Computed values

Br7 Cl1 Ti3 (Cm) was studied in r2SCAN+U+rVV10 shifted to the HSE06 gap, where its long-wavelength limit of the optical refractive index n∞ equals 2.30, its high-frequency dielectric constant ε∞ equals 5.27, its RI at 589 nm equals 2.01, its birefringence Δn at long wavelengths equals 0.521, its birefringence value (Δn) at λ = 589 nm equals 0.343 and its lowest photon energy with direct absorption coefficient α_dir ≥ 1 μm⁻¹ equals 1.11 eV.